Computed values

Crystal; Symmetry; System; Theory; Result; measured
GdFeO3-type lanthanum titanium trioxide; -; F_O center (5-fold site), doped with 4.17% fluorine; r²SCAN; DOS near EF (about ±0.4 eV) 0.498 states/eV per atom; -
cubic lithium sulphide; -; -; MACE-MPA-0 (machine-learned potential); ΔEf -1.34 eV/atom; formation enthalpy = -441.4 kJ/mol (298.15 K)
trigonal AuCuInSn3; P3m1; Bi_Sn center (site 4 of 6), sublattice concentration 1/18; r²SCAN; substitution energy E_sub 0.21 eV; -
tetragonal Ti3Ta2NbRu6; P4mm; V_Ti^{0} center (site 1 of 3), 24 atoms per supercell; LDA; DOS near EF (about ±0.4 eV) 0.642 states/eV per atom; -